DFT results

Task: estimate the r²SCAN result for trigonal Li$_5$Pb in #164.
Answer: transport spin polarisation P$_t$ (negative for minority spin) 0.0 %, lowest intraband plasma frequency over all polarization directions 4.52 eV, maximum directional plasma frequency ω$_p$,max 4.59 eV, resistivity × mean free path (ρλ) 15.3 10⁻¹⁶ Ω m², resistivity–mean free path product along the most favorable axis 15.1 10⁻¹⁶ Ω m² and ρλ figure of merit along the least favorable axis 15.3 10⁻¹⁶ Ω m²